We ran r2SCAN+rVV10 on BiSSn (space group C2/m) (under 6 GPa) and found that its volume is 26.3 Å³/atom. When Co3MnPt2 (space group C2/m) (+0.75% axial strain in the [010] direction) is calculated with PBEsol, the volume is 12.4 Å³/atom. We ran PBEsol on Sn3CuNi2 (space group R-3c) and found that its volume is 17.2 Å³/atom. We ran PBEsol on Ti4RuRh (space group P4/mmm) and found that its volume is 14.8 Å³/atom.